A complex of Cu substituting for Zn and Na substituting for Zn (CuZn–NaZn) in wurtzite zinc oxide (charge 0, spin 1, about Cs symmetry, nucleus: Na with 4 O at 2.17 to 2.25 Å, part of the defect, 3.17 Å from the atom with the most spin) was studied in r2SCAN on HSE06 geometries (remark: the isotropic part lacks core polarization), where its isotropic part of the sodium-23 hyperfine tensor equals -0.88 MHz and its ²³Na axial hyperfine parameter b (with A∥ = a + 2b) equals 0.65 MHz. Ge on Si's site next to interstitial Na in alpha-quartz SiO2 (P3221) (charge 0, spin 1/2, about C1 symmetry, nucleus: Na with 6 O at 2.19 to 2.41 Å, part of the defect, 2.76 Å from the atom with the most spin) was studied in HSE06 (remark: this charge is never the stable one; the isotropic part lacks core polarization), where its isotropic part of the sodium-23 hyperfine tensor equals 1.91 MHz and its ²³Na axial hyperfine parameter b (with A∥ = a + 2b) equals 0.43 MHz.